DFT results

bare W(110), ordered monolayer of the thiol C6H5F9S (R-SH → RS* + ½ H2, R = 1H,1H,2H,2H-perfluorohexyl), 3.54 molecules per nm², 1 per cell by rev-vdW-DF2 (remark: this kind of calculation missed its lab check; such tilts were far too large) → tilt angle of the tails relative to the surface normal 38 degrees
unmodified ruthenium (0001), ordered monolayer of the carboxylic acid C7H6O2 (R-COOH → RCOO* + ½ H2, R = phenyl), 1-molecule cell, 3.17 molecules/nm² by rev-vdW-DF2 (remark: this kind of calculation missed its lab check; such tilts were far too large) → tilt angle of the tails relative to the surface normal 1 degrees
unmodified copper (111), ordered monolayer of the alkyne C14H26 (R-C≡CH → RCC* + ½ H2, R = dodecyl), 1-molecule cell, 3.64 molecules/nm² by rev-vdW-DF2 (remark: this kind of calculation missed its lab check; such tilts were far too large) → tilt angle of the tails relative to the surface normal 53 degrees
clean α-Al2O3(0001) surface, ordered monolayer of the carboxylic acid C11H5F17O2 (R-COOH → RCOO* + H*, R = 1H,1H,2H,2H-perfluorodecyl, H* on a surface anion), 1-molecule cell, 2.56 molecules/nm² by rev-vdW-DF2 (remark: this kind of calculation missed its lab check; such tilts were far too large) → tilt angle of the tails relative to the surface normal 55 degrees